Simulation summary

InMg<sub>7</sub> (#225); BEEF-vdW (remark: doubtful); N(E) within ~0.4 eV of E<sub>F</sub>: 0.423 states/eV per atom
B<sub>2</sub>BaRh<sub>2</sub> (#139), neutral hydrogen interstitial defect (H<sub>i</sub>), 25-site supercell; HSE; N(E) within ~0.4 eV of E<sub>F</sub>: 0.225 states/eV per atom